{"compound": "2H-WSSe", "space_group": "P63mc, #186", "system": "2D form, 1 layer thick", "method": "r²SCAN+rVV10", "remark": "doubtful: it includes the strain energy of another functional's geometry", "energy of formation [eV/atom]": -0.7}
{"compound": "In3Al3P3SbAs2", "space_group": "Pm", "method": "GGA-PBE", "energy of formation [eV/atom]": -0.3}